Q: What does DFT (PBEsol) give for SbAlTe3(100) in P-1, no. 2 (8.1 Å film)?
A: The computed lowest direct band-gap energy E_dir is 1.143 eV.

Q: What does HSE06 hybrid DFT give for TiWO5(010) in Cm, no. 8 (7.6 Å film)?
A: The computed lowest direct band-gap energy E_dir is 4.013 eV.